DFT results

## monoclinic O2 Si1 (P2_1/c), gallium atom occupying a silicon lattice site (site 3 of 4), substitution level 1/16
r²SCAN0 results
computed widest gap near the Fermi level: 5.818 eV
computed gap between filled and empty levels: 2.478 eV
net spin moment of the cell: 1 μB
largest spin moment on one atom: 0.439 μB
experimental value: undoped O2 Si1 (phase not stated): band gap = 8.6 eV

## AlSnO3 (P-31m)
DD-r²SCANH results
computed widest gap near the Fermi level: 4.686 eV
computed gap between filled and empty levels: 4.686 eV

## KNaRu2O6 (C2/c), Sr substituting for K, 1 in 4
GGA-PBEsol results
remark: not the ground state; doubtful: two programs disagree under PBEsol
computed widest gap near the Fermi level: 0.331 eV

## chalcopyrite-type ZnSnP2, palladium atom occupying a tin lattice site, substitution level 1/8
HSE results
computed widest gap near the Fermi level: 0.893 eV
computed gap between filled and empty levels: 0.000 eV
experimental value: undoped ZnSnP2 (I-42d): band gap = 1.45 eV (298 K)

## trigonal Ba3 O1 S2 (P-3m1)
DD-r²SCANH results
computed widest gap near the Fermi level: 3.702 eV
computed gap between filled and empty levels: 3.702 eV

## Cd4Zn2S5Te (Cm), neutral Cd vacancy (site 2 of 4), 24-atom cell
HSE results
remark: doubtful: the moment doesn't fit the electron count, so bands are partly filled on this k-mesh
computed widest gap near the Fermi level: 1.917 eV
computed gap between filled and empty levels: 0.000 eV
net spin moment of the cell: 0.998 μB
largest spin moment on one atom: 0.187 μB

## Hf3S3Se2Te, sheet
HSEsol results
computed widest gap near the Fermi level: 1.204 eV
computed gap between filled and empty levels: 1.204 eV

## monoclinic O7 Pb1 Ti3 (P2_1/m), silver atom occupying a lead lattice site, substitution level 1/4
PBEsol0 results
remark: doubtful
computed widest gap near the Fermi level: 1.726 eV